Calculated properties

DFT (r2SCAN) gives NbIr4Zn3 in #123 a D(E_F) with spin-orbit interaction of 0.21 per eV per atom and a cohesive energy E_c including the spin-orbit interaction of 4.95 eV atom⁻¹.
DFT (r2SCAN) predicts that La5Sn3O in #193 has a D(E_F) with spin-orbit interaction of 0.47 per eV per atom.